Task: estimate the r²SCAN+rVV10 result for layered hexagonal phase of AlN containing calcium at 8.33% and hafnium at 8.33% of the cation sites, constrained to stay flat (-3% biaxial strain relative to the wurtzite phase's (0001) plane, one Al$_{40}$Ca$_{4}$Hf$_{4}$N$_{48}$ SQS cell).
Answer: average Bader charge per Al atom 2.50 e, average Bader charge per Ca atom 1.37 e, average Bader charge per Hf atom 2.35 e and average Bader charge per N atom -2.40 e